compound & symmetry & case & functional & remark & result \\
\hline
isolated Co⁰–In⁰ atom pair & - & zero of energy at infinitely separated atoms, lowest electronic state obtained & scalar-relativistic MP2 & not checked against measurements & pair potential V(r) at r = 2.2 Å -0.958 eV \\
Si (silicon) & - & (Ge$_{\mathrm{Si}}$ + V$_{\mathrm{Si}}$) complex, charge -1, spin 3/2, about C3v symmetry, nucleus: Ge with 3 Si at 2.44 Å, part of the defect, 3.43 Å from the atom with the most spin & HSE06 & the ground state is unsure; the isotropic part lacks core polarization & isotropic component of the germanium-73 hyperfine tensor -95.5 MHz; ⁷³Ge axial hyperfine parameter b (defined by A∥ = a + 2b) -3.94 MHz \\
W & Im-3m & - & r2SCAN & not checked against measurements & G/A (ballistic) across (001) 0.884 ×10¹⁵ S/m²; G/A (ballistic) across (110) 0.803 ×10¹⁵ S/m²; G/A (ballistic) across (111) 0.844 ×10¹⁵ S/m²; average Sharvin conductance per unit area over all plane orientations 0.844 ×10¹⁵ S/m² \\
H abstraction from BH$_3$* forming BH$_2$* and H* on Rh(111) functionalized with 1.3 acac per nm² & - & 1.57 nm² cell, acac: acetylacetonate & harmonic transition-state theory on optB88-vdW//rev-vdW-DF2 & the same calculation in rev-vdW-DF2 missed its lab check on clean surfaces' barriers; a bond is so stretched that an adsorbate may be little more than its pieces & lg(k$_{rev}$/s⁻¹) at 300 °C, site-normalised, unit coverages 11.1 \\